Simulation summary

- SrNiS3 in P63/mmc: PET-OMat-S (machine-learned potential) elastic stiffness constant C11 72.67 GPa, elastic stiffness constant C12 46.96 GPa, elastic stiffness constant C13 30.05 GPa, elastic stiffness constant C33 87.33 GPa, elastic stiffness constant C44 -20.76 GPa, highest Γ-point phonon frequency of the simulation cell 338.8 cm-1